Computed values

zinc-blende gallium(III) arsenide in #216, gallium-site platinum (PtGa), charge 0, spin 3/2, about Td symmetry, nucleus: As with 1 Pt at 2.44 Å and 3 Ga at 2.45 to 2.46 Å, 2.44 Å from the atom with the most spin, mean of 4 alike by PBEsol on HSE06 geometries (remark: the ground state is unsure; the isotropic part lacks core polarization; in a test radical the isotropic part was over 25% off the all-electron value) => Fermi contact hyperfine constant of ⁷⁵As 51.6 MHz, axial component T of the As-75 hyperfine tensor (A∥ = a_iso + 2T) 17.6 MHz